Calculations on a vacancy of Si next to interstitial F in diamond cubic Si (space group Fd-3m) (charge -1, spin 1, about C3v symmetry, nucleus: Si with 4 Si at 2.36 to 2.37 Å, 3.91 Å from the atom with the most spin, mean of 6 alike) with hybrid DFT (HSE06) (remark: the isotropic part lacks core polarization) yield a ²⁹Si A-tensor principal component of least magnitude of -10.9 MHz, an intermediate-magnitude principal value of the ²⁹Si hyperfine tensor of -11.3 MHz and a ²⁹Si HF tensor principal value Aii (largest in magnitude) of -16.0 MHz.